DFT results

- gaseous GaCl(OiPr), name: chloro(isopropoxo)gallium: binary-encounter-Bethe (BEB) theory on Hartree-Fock orbitals with an ωB97M-V threshold (remark: not checked against measurements) peak total electron-impact ionisation cross-section 14.9 Å², electron impact energy at maximum σ_ion 78 eV
- tetragonal (P42/nmc) ZrO2 with Ga on 6.25% of the cation sites and compensating vacancies on 1.56% of the O sites, clamped to the polar phase's (111) plane at +2% biaxial strain, in its own lowest orientation, one quasi-random Zr30Ga2O63 cell: r2SCAN+rVV10 (remark: the tetragonal cell is distorted, and is tetragonal only on average) mass per unit volume 5.912 g/cm³, effective polar phonon frequency ω_eff 170 cm^-1